Simulation summary

Ta₆InSn (Pm-3) | DFT-r2SCAN (remark: doubtful: the cell and its end members may not have kept one structure) | energy of mixing from Ta3Sn and Ta3In in the Pm-3n structure: 3.889 meV/atom